Q: What does r2SCAN+rVV10 give for a surface Mo atom (bonded to O and 10 Mo, and to I of the adsorbate; 1.1 Å below the adsorbate-free surface's top heavy atom; one of 4 alike) beside intact adsorbed HfI4 on O-covered Mo(110) (0.50 ML, threefold sites, 2×1) (coverage 0.89 per nm²)?
A: The bond length d(Mo-O) is 2.06 Å, the shortest Mo–Mo bond is 2.59 Å, the maximum bond distance r_max(Mo–Mo) is 3.22 Å and the surface–adsorbate Mo–I bond length is 3.20 Å.